Computed values

amorphous SiO2 with 4.1 OH per nm², reaction O-H* + Hf(OtBu)4 → O-Hf(OtBu)3* + tBuOH (Hf(OtBu)4 = tetrakis(tert-butoxo)hafnium) at a full inhibitor layer of acetic acid (bound by AcOH + OH* → C2H3O2* + H2O; 3.4 per nm²), less one molecule per cell,, 1.45 nm² cell, gas at 10 Pa | transition-state theory on HSE06-D3(BJ)//r2SCAN+rVV10 (remark: not checked against measurements; one patch of a glass that a learned potential made; the separated products may be too high; the slab has a lower form; with estimated vibrations) | Arrhenius desorption energy E_des of the gaseous product, T = 250 °C: 0.35 eV | log10 k_des (k_des in s⁻¹) for the gaseous product at 250 °C: 12.1
a-HfO2 slab with 6.7 surface OH per nm², reaction O-H* + HfI4 → O-HfI3* + HI at a full inhibitor layer of bis(dimethylamino)dimethylsilane (bound by SiMe2(NMe2)2 + H* → SiC4H12N* + C2H7N; 1.7 per nm²), supercell area 1.19 nm², p_gas = 10 Pa | transition-state theory on rev-vdW-DF2//r2SCAN+rVV10 (remark: not checked against measurements; includes a rearrangement of the surface; one patch of a glass that a learned potential made; other bonds change too; with estimated vibrations) | Arrhenius desorption energy E_des of the gaseous product, T = 250 °C: 0.37 eV | log10 k_des (k_des in s⁻¹) for the gaseous product at 250 °C: 11.9
β-Si3N4(0001) with 6.0 OH and 6.0 NH per nm², reaction Ru(dmbd)(CO)3 → Ru(dmbd)(CO)2* + CO (Ru(dmbd)(CO)3 = tricarbonyl(2,3-dimethylbutadiene)ruthenium), 1.50 nm² cell, gas at 10 Pa | transition-state theory on ωB97M-V//r2SCAN+rVV10 (remark: not checked against measurements; the slab has a lower form; with estimated vibrations) | Arrhenius desorption energy E_des of the gaseous product, T = 250 °C: 0.16 eV | log10 k_des (k_des in s⁻¹) for the gaseous product at 250 °C: 11.6